EAM (force field) predicts that Ti₂Pd₂Ag (space group P4/mbm, tetragonal) has a GH of 25.82 GPa, a polycrystalline Young's modulus (Hill) of 72.18 GPa, a single-crystal elastic constant C11 of 133.3 GPa, a single-crystal elastic constant C12 of 111.9 GPa, a single-crystal elastic constant C13 of 107.2 GPa and a single-crystal elastic constant C33 of 141.8 GPa.
r²SCAN predicts that L12 YPd3 (space group Pm-3m) has a density of states within about 0.2 eV of the Fermi energy of 0.387 states/eV per atom and an average Fermi velocity of 5.359 10⁵ m/s.